Computed values

Calculations on rutile germanium(IV) oxide(100) surface (6.6 Å thin film) with RPBE (remark: doubtful: it includes the strain energy of another functional's geometry) yield a surface formation energy of 0.4 J/m2.
With SevenNet-l3i5 (machine-learned potential), we obtain for lacunar spinel GaV₄S₈(001) surface (F-43m) (14.6 Å thin film) a surface formation energy of 0.3 J/m2.
With LDA, we obtain for AlCoPt(100) surface (I4mm) (6.9 Å thin film) (remark: doubtful: it includes the strain energy of another functional's geometry) a surface formation energy of 2.2 J/m2.
Calculations on omega-phase titanium(0001) surface (9.3 Å thin film) with LDA (remark: doubtful: it includes the strain energy of another functional's geometry) yield a surface formation energy of 2.2 J/m2. Experiment gives Ti (phase not stated) a mean surface energy of 1.7 J/m² (high temperature, printed temperature unit doubtful).
With GGA-PBEsol, we obtain for the (11-20) surface of RuCoAl4 (R-3m) (8.1 Å film) (remark: doubtful: it includes the strain energy of another functional's geometry) a surface formation energy of 1.7 J/m2.
Calculations on niobium monoarsenide(100) surface (I4₁md) (8.6 Å thin film) with LDA (remark: doubtful: it includes the strain energy of another functional's geometry) yield a surface formation energy of 2.7 J/m2.
With GGA-PBE, we obtain for ordered W₀.₂Mo₀.₈(100) surface (C2/m) (19.4 Å thin film) a surface formation energy of 3.0 J/m2.
With GGA-PBE, we obtain for Al₅V₂(100) surface (P4/mbm) (9.0 Å thin film) (remark: doubtful: it includes the strain energy of another functional's geometry) a surface formation energy of 2.0 J/m2.